Computed values

Within DFT (r2SCAN), an O vacancy near the interface, SiO₂ on Si₃N₄ (layer: amorphous SiO₂, distance from interface 2: 5.2 Å, bonded atoms: 2 Si) (remark: one site in one model; shallow levels aren't counted) is found to have a stable charge state across the a-Si₃N₄ band gap of 0.00 e.